Q: What does PBEsol ΔSCF on HSE06 geometries give for an O atom (bonded to 3 Al at 1.78 to 1.84 Å; 5.9 Å into the amorphous Al2O3 from the interface at the Si face (0001) of 4H-SiC) in a stack of Al2O3/4H-SiC(0001) interface (remark: atoms' shifts narrowly missed their lab check; one small model of the interface)?
A: The core-level O 1s binding-energy shift (relative to the mean line inside the amorphous Al2O3) is -0.16 eV, the initial-state part of the O 1s shift (relative to the mean line inside the amorphous Al2O3) is -0.15 eV and the final-state (screening) part of the O 1s shift (relative to the mean line inside the amorphous Al2O3) is -0.01 eV.

Q: What does transition-state theory on rev-vdW-DF2//r2SCAN+rVV10 give for the reaction HfCl4 → HfCl3* + Cl* at a full inhibitor layer of hexafluoroacetylacetone (enol) (bound by Hhfac → C5HO2F6* + ½ H2; 2.5 per nm²) on clean (0001) facet of Ru (1.57 nm² cell, gas at 10 Pa) (remark: not checked against measurements; from a constrained structure, not a true saddle; the inhibitors move aside, over an unknown barrier; the top may be a constrained point on the way into the layer; with estimated vibrations)?
A: The Arrhenius activation energy of the reaction from the adsorbed state (250 °C) is 0.69 eV, the log10 of the rate constant of the reaction from the adsorbed state in s⁻¹ (250 °C) is 5.4, the log10 of the reverse rate constant in s⁻¹ (250 °C) is 6.1 and the log10 of the forward rate per site in s⁻¹, ignoring the reverse reaction (250 °C) is -5.1.

Task: estimate the ωB97M-V//ωB97X-D3(BJ) result for the gas-phase formation of Rh(CH3)F5 and Al(CH3)2F from RhF6 and Al(CH3)3 via ligand exchange (remark: not checked against measurements; one step's saddle wasn't found in DFT).
Answer: transition-state enthalpy at 298 K (relative to the separated reactants, quartet path, step 2 of 2) -351.0 kJ/mol

Q: What does CCSD(T)//ωB97X-D3(BJ) give for electron-impact cracking of P(O)H2 gas to P(O)H⁺ + H + 2e⁻ (remark: not checked against measurements)?
A: The thermochemical threshold energy at 0 K is 12.35 eV.

Q: What does harmonic transition-state theory on r2SCAN+rVV10//rev-vdW-DF2 give for CH3NH2* → CH3NH* + H* on Ni(111) (remark: the same calculation in rev-vdW-DF2 missed its lab check on barriers)?
A: The log10 of the forward rate constant in s⁻¹ (200 °C) is 1.4, the log10 of the forward rate constant in s⁻¹ (300 °C) is 3.5, the log10 of the forward rate constant in s⁻¹ (400 °C) is 4.9, the log10 of the backward rate constant in s⁻¹ (300 °C, per site at unit coverages) is 2.5 and the log10 of the reaction probability per collision from the gas (300 °C) is -2.9.

Task: estimate the HSE06-D3(BJ)//r2SCAN+rVV10 result for the etch step (*O)SiF3 + CHF3(g) → *OCHF2 + SiF4(g) (CHF3 breaking the last Si-O back bond; once the site has reacted with 1 HF) on a-SiO2 (4.1 F/nm²) (at the Si that starts bonded to F at 1.56, F at 1.57, F at 1.57 and O at 1.61 Å, whose 1.61 Å bond breaks, 1.45 nm² cell) (remark: not checked against measurements; one patch of a glass that a learned potential made; one site of one small amorphous model; the surface is metastable, as it has a lower form).
Answer: adsorption energy before reaction (negative if bound) -0.15 eV, reaction energy (from the separated reactants to the separated products) 0.02 eV, reaction energy (from the separated reactants to the separated products, at the best site found) -0.01 eV, reaction energy (from the separated reactants to the adsorbed products, before desorption) -0.18 eV and desorption energy of the gaseous product 0.21 eV

Q: What does harmonic transition-state theory on rev-vdW-DF2 give for the reaction BH* → B* + H* on Rh(211) (remark: this method missed its lab check on barriers; no saddle was found on the path)?
A: The log10 of the backward rate constant in s⁻¹ (300 °C, per site at unit coverages) is 10.6.

Task: estimate the RPBE ΔSCF on r2SCAN+rVV10 geometries result for a C atom (bonded to 2 H, N and C; one of 4 alike) of intact adsorbed Hf(NEtMe)4 on (111)-oriented CoSi2 with a bare surface ending in the atomic planes Si, Co, Si (coverage 0.91 per nm²) (remark: its lab check passed, but had no case like this; the hole is probably overscreened in this small cell; a charge-transfer final state, so the main line may lie higher).
Answer: core-level C 1s binding energy (from the Fermi level, calibrated to one measured line) 286.32 eV